Calculated properties

| crystal | space group | theory | reflectance at 450 nm [%] | reflectance at 550 nm [%] | reflectance at 633 nm [%] | reflectance at 650 nm [%] |
|---|---|---|---|---|---|---|
| CrRhPt2 intermetallic | I4/mmm, No. 139 | r2SCAN | 62 | 65 | 69 | 70 |
| Sc2Ru5SiB2 | P4/mbm | r2SCAN | 42 | 39 | 44 | 43 |
| barium gold tin antimonide Ba2Au3Sn4Sb | P-4m2, No. 115 | r2SCAN | 55 | 56 | 59 | 59 |
| CaMgPt2 | Pmmm | r2SCAN | 60 | 67 | 70 | 71 |
| Ti8RhCu3 | P4/mmm | r2SCAN | 56 | 62 | 61 | 61 |
| niobium(IV) oxide | C2/m, No. 12 | r2SCAN | 18 | 29 | 26 | 26 |
| HfTiCSe | P-3m1, No. 164 | r2SCAN | 32 | 44 | 49 | 49 |
| YRh2Pt | R-3m | r2SCAN | 60 | 62 | 65 | 64 |
| Ca3Au2Sn4 intermetallic | C2/m, No. 12 | r2SCAN | 60 | 61 | 58 | 58 |
| LaAg12 intermetallic | I4/mmm, No. 139 | r2SCAN | 71 | 77 | 78 | 79 |
| LaNi4Cu8 intermetallic | I4/mmm, No. 139 | r2SCAN | 55 | 56 | 56 | 57 |
| Ca2Ni4GeSb3 | P-4m2, No. 115 | r2SCAN | 31 | 43 | 51 | 53 |
| Ca4AuInN2 | Amm2 | r2SCAN | 40 | 35 | 37 | 38 |
| TaNiRhIr intermetallic | Pmmm, No. 47 | r2SCAN | 63 | 61 | 59 | 58 |
| TbNiSn intermetallic | Pnma, No. 62 | r2SCAN | 43 | 42 | 47 | 48 |
| Sr3Cu4Si4 | Immm | r2SCAN | 38 | 48 | 49 | 50 |